Fe17Ni12 (space group I-43m) by r²SCAN → average QTAIM atomic volume of Fe 11.3 Å3, average QTAIM atomic volume of Ni 11.8 Å3
Sr3RhCmO6 (space group R-3c) by r²SCAN shifted to the HSE06 gap → photon energy hν at the 1 per micron onset of direct absorption 3.83 eV, calculated absorption edge offset above Eg 0.12 eV, photon energy hν at the 10 per micron onset of direct absorption 4.25 eV, α_dir(589 nm) 0.00 per μm, ideal solar cell efficiency η (thickness L = 0.5 μm, direct absorption) 0.2 %
Ti6CuC4 (space group Cmcm) by r²SCAN → average QTAIM atomic volume of Ti 9.3 Å3, average QTAIM atomic volume of Cu 20.5 Å3, average QTAIM atomic volume of C 13.1 Å3
Ta5NbW6 (space group Immm) by r²SCAN → orbital-resolved DOS at EF for Ta 5d (eV⁻¹ per Ta atom) 0.52, orbital-resolved DOS at EF for Nb 4d (eV⁻¹ per Nb atom) 0.49, orbital-resolved DOS at EF for W 5d (eV⁻¹ per W atom) 0.76
Zr5Mn7 (space group P-1) by r²SCAN → average volume per atom 17.6 Å³/atom
Y5Sn13 (space group Immm) by r²SCAN → reflectivity (450 nm) 61 %, reflectivity (550 nm) 63 %, reflectivity (633 nm) 66 %, reflectivity (650 nm) 67 %
La2Pd2GeAs (space group P-6m2) by r²SCAN → plasma frequency ωp 3.06 eV, Fermi velocity vF (rms) 3.79 ×10⁵ m/s, ρ0 × λ 24.8 ×10⁻¹⁶ Ω m², lowest Drude plasma frequency 1.20 eV, maximum Drude plasma frequency 3.65 eV, resistivity–mean free path product along the best axis 19.2 ×10⁻¹⁶ Ω m²
IrPt2Ag (space group R-3m) by r²SCAN → plasma frequency ωp 5.89 eV, Fermi velocity vF (rms) 5.42 ×10⁵ m/s, ρ0 × λ 8.28 ×10⁻¹⁶ Ω m², lowest Drude plasma frequency 3.80 eV, maximum Drude plasma frequency 6.69 eV, resistivity–mean free path product along the best axis 6.36 ×10⁻¹⁶ Ω m²
Na5YbNbP4 (space group Cc) by r²SCAN → Yb 5d orbital occupancy per atom 1.7, Yb 4f orbital occupancy per atom 13.8, centroid of the occupied Yb 4f PDOS (E_VBM = 0) -0.08 eV, Nb 4d orbital occupancy per atom 4.2, P 3p orbital occupancy per atom 4.2, centroid of the occupied P 3p PDOS (E_VBM = 0) -2.67 eV
C20H16N6O8S2 (space group P-1) by r²SCAN+rVV10 → splitting of the top two valence bands 0.70 eV
Tl2CuBr3Cl (space group Immm) by r²SCAN+rVV10 → minimum copper–chlorine bond distance d_min 2.42 Å, minimum copper–bromine bond distance d_min 2.54 Å, minimum thallium–bromine bond distance d_min 3.24 Å
CaCuP2O7 (space group P-1) by r²SCAN → d ln μ/d ln V of the magnetic moment μ -0.02, bulk modulus B 57.9 GPa